Q: What does TASK give for C on O's site with added H near the interface of amorphous HfO2 on amorphous InGaZnO4 (3.1 Å into the amorphous InGaZnO4 from interface 1) (remark: one site in one model; a metastable level in HSE06; the glass itself may hold the carrier; its depth differs with its charge; the same calculation in HSE06 missed its lab check)?
A: The (+1/0) charge transition level above the VBM of amorphous InGaZnO4 is 2.40 eV.

Q: What does HISS give for near-interface Zn_Al in an a-Al2O3/a-InGaZnO4 stack (0.4 Å from interface 2 in a-Al2O3, coordinated by 4 O) (remark: one site in one model; a metastable level in HSE06; not converged with the cell's size; the same calculation in HSE06 missed its lab check)?
A: The (0/-1) charge transition level above the VBM of amorphous InGaZnO4 is 1.49 eV.

Task: estimate the TASK result for a V_O–N complex (2 N in place of 2 O next to the vacancy) near the a-SiO2/a-InGaZnO4 interface in model 2 (at a depth of 3.2 Å in amorphous InGaZnO4 from interface 1) (remark: one site in one model; one charge is only metastable; the glass itself may hold the carrier; involves a charge at which two N have bonded as N2 or its anion; the defect moves or rebonds away from this site; a nearby site is lower; a lower state of another sort isn't counted; includes a wider rearrangement of the stack; an unsure charge correction; the same calculation in HSE06 missed its lab check).
Answer: (+6/+5) charge transition level above the VBM of amorphous InGaZnO4 3.34 eV